First-principles data

Ru2TiCrLa4O12 [P21/c, No. 14]
functional: r2SCAN meta-GGA
energy of formation: -2.92 eV/atom

Mn2Ca3Si4O14 [C2/c, No. 15]
functional: r²SCAN+U
energy of formation: -3.04 eV/atom

Ca3GeSe3S [R3m]
functional: r²SCAN+rVV10
energy of formation: -1.79 eV/atom

ReVN3 [Cmcm, No. 63]
functional: r2SCAN meta-GGA
energy of formation: -0.45 eV/atom

Mo2SiO4 [Fddd, No. 70]
functional: r²SCAN+U
energy of formation: -2.05 eV/atom

ThB2O5 [Pnc2, No. 30]
functional: HSE06 hybrid DFT
energy of formation: -3.03 eV/atom

In3TlAs2P2 [Cmm2, No. 35]
functional: r2SCAN meta-GGA
energy of formation: -0.25 eV/atom

Chevrel-phase Mo3Se4
functional: r2SCAN meta-GGA
energy of formation: -0.60 eV/atom

MoN2 [P63/mmc, No. 194]
functional: r²SCAN+rVV10
energy of formation: -0.50 eV/atom

CuAg2O4 [I41/a, No. 88]
functional: r²SCAN+U+rVV10
energy of formation: -0.28 eV/atom

SnZnP2 [R-3m, No. 166]
functional: r²SCAN+rVV10
energy of formation: -0.13 eV/atom
experimental value: SnZnP2 (I-42d): formation enthalpy -86.6 kJ/mol, or -0.224 eV/atom

TiCr2O5 [P-1, No. 2]
functional: r²SCAN+U
energy of formation: -2.71 eV/atom

zinc-blende MnS
functional: HSE06 hybrid DFT
energy of formation: -1.21 eV/atom
experimental value: formation enthalpy -47.6 kcal/mol (β, sphalerite, 298 K)

Hf3MgC2 [P63/mmc, No. 194]
functional: r2SCAN meta-GGA
energy of formation: -0.75 eV/atom

Cu2HgGeTeS3 [Cm]
functional: HSE06 hybrid DFT
energy of formation: -0.34 eV/atom

AlCdMgSi2N5 [P21, No. 4]
functional: HSE06 hybrid DFT
energy of formation: -1.03 eV/atom

CuTh2N3 [Immm]
functional: r2SCAN meta-GGA
energy of formation: -1.32 eV/atom

Al3Ga3Cu2TeS9 [P1, No. 1]
functional: r2SCAN meta-GGA
energy of formation: -0.88 eV/atom

ScZn4Te6 [P-3m1, No. 164]
functional: r2SCAN meta-GGA
energy of formation: -0.67 eV/atom

SiSe2 [P21/c]
functional: HSE06+D3
energy of formation: -0.49 eV/atom
experimental value: SiSe2 (phase not stated): formation enthalpy -177.6 kJ/mol (single crystal, 298.15 K, fluorine combustion calorimetry)

RbHfON [Pbca]
functional: r²SCAN+rVV10
energy of formation: -2.06 eV/atom

TcLi47O23N [Pm, No. 6]
functional: PBE0
energy of formation: -1.68 eV/atom

SnInTe3 [R3m, No. 160]
functional: r2SCAN meta-GGA
energy of formation: -0.31 eV/atom

LiZn5BeAl3As2S8 [P1]
functional: r2SCAN meta-GGA
energy of formation: -1.00 eV/atom

Te [Pnnm]
functional: r²SCAN+rVV10
energy of formation: 0.07 eV/atom
experimental value: Te (amorphous): formation enthalpy 2.7 kcal/mol (298 K, amorphous precipitate)

VO2(OH)·H2O [Pc, No. 7]
functional: r²SCAN+rVV10
energy of formation: -1.67 eV/atom

BiK2RbSe3 [P213, No. 198]
functional: r²SCAN+rVV10
energy of formation: -1.14 eV/atom

Ti3Ac2O9 [P-3m1, No. 164]
functional: r2SCAN meta-GGA
energy of formation: -3.54 eV/atom

Sn7Co16Fe8P [Fm-3m, No. 225]
functional: r2SCAN meta-GGA
energy of formation: -0.07 eV/atom

CdIn2SiN4 [Pmn21]
functional: r2SCAN meta-GGA
energy of formation: -0.41 eV/atom

AlZn7OF15 [Pmm2, No. 25]
functional: r²SCAN+rVV10
energy of formation: -2.72 eV/atom

La4Si4O5N6 [P213, No. 198]
functional: r2SCAN meta-GGA
energy of formation: -2.39 eV/atom